DFT results

gallium nitride (GaN), N-site F, charge +1, spin 1/2, about Cs symmetry, nucleus: N with 4 Ga at 1.94 to 1.95 Å, 1.95 Å from the atom with the most spin / HSE (remark: this charge is never the stable one) / ¹⁴N A-tensor eigenvalue of smallest magnitude: 28.2 MHz / intermediate-magnitude principal value of the ¹⁴N hyperfine tensor: 28.5 MHz / ¹⁴N hyperfine A-tensor eigenvalue with the largest absolute value: 38.1 MHz / part of the ¹⁴N hyperfine constant a_iso due to core-electron spin polarization: -2.67 MHz
wurtzite Al0.75Sc0.25N with Gd on 2.08% of the cation sites, stress-free, one quasi-random Al35Sc12GdN48 cell / GGA-PBEsol / ε⊥^S (static, E ⊥ c): 9.80 / static dielectric constant parallel to c at constant strain, ε∥^S: 13.06
Cl-terminated Si(100)-(2×1) (one Cl per dimer atom), one impact of a neutral 25 eV Ar atom, incident along the normal, on a line that passes 1.91 Å from Si 1.2 Å below the top and 0.14 Å from Si 2.5 Å below the top, slab at 0 K, depths below the host's highest atom, negative above it / r²SCAN molecular dynamics (remark: one trajectory, not a mean) / projectile kinetic energy at 557.2 fs: 0.08 eV
MoO₂Cl₂ on TiN(111) capped by 1 ML O in the N lattice sites of the next layer, undissociated, 1.08 molecules/nm² / rev-vdW-DF2 (remark: not checked against measurements; an idealized termination; a bond of the surface opens) / adsorption energy (negative if bound): -0.83 eV
slab model of the orthorhombic Pca21 Hf₀.₅Zr₀.₅O₂ (100) surface (free-standing, 2 cation layers), clean slab, polar axis along c, alternating Hf/Zr layers, in-plane lattice constants optimized, areas and face polarity labels taken from the as-cut slab / r²SCAN+rVV10 (remark: not checked against measurements; the film left that phase as it relaxed, and what it became depends on the search) / mean cation q_Bader (cation layer 1 from the +P face): 2.60 e / mean cation q_Bader (cation layer 2 from the +P face): 2.60 e
Σ59 (553)[1-10] symmetric tilt grain boundary in rock-salt HfN / GGA-PBEsol (remark: not checked against measurements; a lower structure may exist; may depend on the cell's size) / GB energy: 2.250 J/m²
gaseous C5Me5⁺, triplet, cation of: pentamethylcyclopentadienyl radical / r²SCAN-D4//ωB97X-D3(BJ) (remark: the singlet is spin-contaminated, so the true gap is probably about twice this) / electronic energy difference (singlet minus triplet): 0.17 eV
ZnO (space group P63mc) with 1.39% Hf occupancy of the Zn sites (5.9×10²⁰ Hf atoms per cm³), neutral dopants in a periodic supercell, undoped r2SCAN lattice parameters, without SOC / r²SCAN (remark: not checked against measurements) / Fermi energy measured from the bottom of the conduction band in the dopant-free host with as many added electrons and a uniform neutralizing background: 1.222 eV
Si in place of one Ir atom 4.4 Å below the Ir(111) surface / r²SCAN+rVV10 on rescaled rev-vdW-DF2 geometries (remark: the same calculation in rev-vdW-DF2 missed its lab check on pure metals) / substitutional formation energy E_form (Si supplied by solid silicon, Ir removed to solid iridium): -0.30 eV
reaction Ti(C6H6)* → Ti(cyclo[CCHCHCHCHCH])* + H* on Si-terminated C49-TiSi2(021) (axes a < c < b) / harmonic transition-state theory on r²SCAN+rVV10//rev-vdW-DF2 (remark: the same calculation in rev-vdW-DF2 missed its lab check on barriers) / log10 of the forward rate constant in s⁻¹ at 200 °C: -7.9 / log10 of the forward rate constant in s⁻¹ at 300 °C: -4.3 / log10 of the forward rate constant in s⁻¹ at 400 °C: -1.8 / log₁₀(k_−1/s⁻¹), reverse step, per site with θ = 1 for each reacting adsorbate, T = 300 °C: -1.6
B20 AlPt / r²SCAN + SOC + Boltzmann transport (remark: the same calculation in r2SCAN missed its lab check) / resistivity due to electron-phonon scattering at 295 K: 29.0 micro-ohm cm / resistivity due to electron-phonon scattering at 373 K: 36.7 micro-ohm cm / resistivity due to electron-phonon scattering at 673 K: 62.7 micro-ohm cm
gas-phase DEA channel YCl₃(CO) + e⁻ → YCl₃⁻ + CO / PBE0-D3(BJ)//ωB97X-D3(BJ) (remark: not checked against measurements) / thermochemical onset at 0 K: -0.92 eV